Simulation summary

crystal, case, theory, remark, result
SiICH3* → CH3* + SiI* on Si-terminated Mo5Si3(110), -, optB88-vdW//rev-vdW-DF2, not checked against measurements, ΔE of reaction with adsorbates at infinite separation 0.33 eV
Si0.5Ge0.5(100) 2×1 with a single H bonded to each dimer atom, "etch step H(g) → H (on its neighbour Ge), with the surface's Ge-Ge parted (the first reaction of H• near the Si-Ge back bond of (*Ge)(*Si)SiH2; once the site has reacted with 1 H2), near the site: one Ge atom starts bonded to Si at 2.39, Ge at 2.43, Ge at 2.44, Ge at 2.45 Å, 1.22 nm² cell", HSE06-D3(BJ)//r²SCAN+rVV10, not checked against measurements; one random arrangement of the alloy, ΔE from the separated reactants to the product -0.79 eV